First-principles data

formula & space group & functional & result & expt. \\
\hline
Sc6Ni16Ga7 & Fm-3m & r²SCAN & wavelength at the reflectance minimum 430 nm; reflectance R(λ$_{dip}$) 47 % & - \\
Sr$_{2}$Zn$_{5}$Ge$_{3}$ & Ibam, orthorhombic & r²SCAN & Fermi-level density of states 0.25 per eV per atom & - \\
NaBiWO$_{4}$(SO$_{4}$) & I$\bar{4}$, tetragonal & r²SCAN & electron effective mass m$_{n}$* (density of states) 8.0 m₀; 300 K effective density of conduction-band states N$_{C}$ 5.7e+20 per cm³; splitting between the lowest and second-lowest conduction bands 0.32 eV; hole effective mass m$_{h}$* 1.6 m₀; hole DOS mass m$_{dh}$ 4.0 m₀; effective density of states at the valence band edge at 300 K 2e+20 per cm³ & - \\
La$_{3}$Cu$_{4}$Si$_{4}$ & Immm, orthorhombic & r²SCAN & second-order elastic constant C$_{44}$ 58.1 GPa; second-order elastic constant C$_{55}$ 63.4 GPa; second-order elastic constant C$_{66}$ 59.3 GPa & - \\
EuRuTeO6 & P-31c & r²SCAN & mean Bader effective charge Q$_{B}$ of Eu 2.01 e; mean Bader effective charge Q$_{B}$ of Ru 1.75 e; mean Bader effective charge Q$_{B}$ of Te 3.29 e; mean Bader effective charge Q$_{B}$ of O -1.18 e & - \\
YSbTe & P4/nmm, tetragonal & r2SCAN+rVV10 & average volume per atom 27.9 Å3/atom & - \\
Nb$_{2}$Ru$_{6}$B & Fm$\bar{3}$m, cubic & r²SCAN & incompressibility 290 GPa & - \\
La$_{5}$Ni$_{2}$Zn & I4/mcm, tetragonal & r²SCAN & mean La Bader volume 27.4 Å^3; mean Ni Bader volume 23.7 Å^3; mean Zn Bader volume 31.6 Å^3 & - \\
Ba$_{2}$RhCuSb$_{2}$ & P$\bar{6}$m2, hexagonal & r2SCAN+rVV10 & Fermi-level DOS projected onto Ba 5d orbitals (per eV per Ba atom) 0.38; Fermi-level DOS projected onto Rh 4d orbitals (per eV per Rh atom) 1.63; Fermi-level DOS projected onto Cu 3d orbitals (per eV per Cu atom) 0.12; Fermi-level DOS projected onto Sb 5s orbitals (per eV per Sb atom) 0.017; Fermi-level DOS projected onto Sb 5p orbitals (per eV per Sb atom) 0.74 & - \\
Bi$_{2}$FeSbO$_{8}$ & Cmmm, orthorhombic & r2SCAN+U & average volume per atom 13.2 Å3/atom & - \\
DySCl & P2$_{1}$/c, monoclinic & r²SCAN & VB1–VB2 splitting 0.00 eV & - \\
SrRh$_{6}$Sb$_{3}$As & P$\bar{6}$m2, hexagonal & r²SCAN & calculated fundamental gap including spin–orbit effects 0.00 eV & - \\
AgIn$_{2}$PSe$_{2}$ & I$\bar{4}$m2, tetragonal & HSE & calculated band gap 0.86 eV & - \\
HI3O8 & P21/c & r2SCAN+rVV10 & formation energy from the elements -0.40 eV atom⁻¹ & formation enthalpy = -92.2 kcal/mol (298 K) \\
NbFeRu$_{2}$ & Fm$\bar{3}$m, cubic & r²SCAN & μ$_{0M}$ 0.95 T; spin polarization at E$_{F}$ -30 % & - \\
Li$_{4}$CoSiO$_{6}$ & C2, monoclinic & r2SCAN+U & magnetic moment on the cobalt atom 0.95 Bohr magnetons & - \\